Simulation summary

| compound | case | theory | remark | initial-state As 3d core-level shift (CLS) in binding energy vs. pristine bulk, mean over 3 atoms 3.3 Å from the defect centre [eV] | initial-state As 3d core-level shift (CLS) in binding energy vs. pristine bulk, mean over 5 atoms 4.2 Å from the defect centre [eV] | initial-state As 3d core-level shift (CLS) in binding energy vs. pristine bulk, mean over 3 atoms 5.0 Å from the defect centre [eV] |
|---|---|---|---|---|---|---|
| cubic GaAs | Si_{As}-Sn_{Ga} complex, in the q = 0 charge state | DFT-r2SCAN | such values missed their lab check; one k-point can split like atoms by about 0.3 eV | 0.21 | -0.04 | -0.09 |